Computed values

crystal	space group	case	theory	median free path (heat carriers) [nm]	median speed (heat carriers) [km/s]	median lifetime (heat carriers) [ps]
TaCu3TeSe3	R3m	evaluated at temperature T = 600 K	r²SCAN	49	1.8	26